DFT results

formula & symmetry & system & theory & result \\
\hline
trigonal Te & - & (0001) slab, 4.0 Å slab & PBEsol & mean distance to the nearest neighbour 2.598 Å; distance between the film's outermost nuclei 1.569 Å; shortest distance between two atoms 2.598 Å \\
IrPt & C2/m & (100) slab, 18.0 Å slab & rev-vdW-DF2 & work function 5.9 eV \\
wurtzite AlN & P63mc & (10-10) surface, 8.1 Å film & PET-OMat-S (machine-learned potential) & surface energy 2.1 J/m² \\
MnIrB2P2 & P1 & S substituting for B (6-fold site), 1 in 12 & PBEsol & density of states within about 0.4 eV of the Fermi level 0.377 states/eV per atom; spin polarisation near the Fermi level -9.63 %; net spin moment of the cell 6.133 μB; largest spin moment on one atom 2.075 μB \\